Calculated properties

[hybrid DFT (HSE06)] zinc-blende GaP (space group F-43m), Pt on Ga's site, charge +1, spin 1, about Cs symmetry, nucleus: P with 1 Pt at 2.34 Å and 3 Ga at 2.38 to 2.39 Å, 2.34 Å from the atom with the most spin (remark: the ground state is unsure; the isotropic part lacks core polarization): isotropic ³¹P hyperfine coupling a = 110 MHz, axial ³¹P hyperfine coupling b (A∥ = a + 2b) = 41.1 MHz